DFT results

r2SCAN gives Mg₄Zn₂Te₃S₃ in No. 1 a hole mass (harmonic mean over directions) of 0.609 m_e.

PET-OMAD-S (machine-learned potential) gives Cd₂Hg₂SSeTe₂ in No. 38 a shear modulus (Hill average) of 12.90 GPa, a Young's modulus (Hill average) of 35.42 GPa, a highest zone-centre vibration of the computed cell of 227.3 cm⁻¹, an energy of mixing from Hg4SSeTe2 and Cd4SSeTe2 in the Amm2 structure of 3.801 meV/atom, a Poisson's ratio (Hill average) of 0.373 and a longitudinal speed of sound in a polycrystal of 3.065 km/s.

HSE12s gives pyrite-type GeN2 in Pa-3 a computed smallest direct gap of 4.609 eV.

r2SCAN+rVV10 gives HfNb₃CN₃ in No. 221 a density of states within about 0.2 eV of the Fermi level of 0.459 states/eV per atom.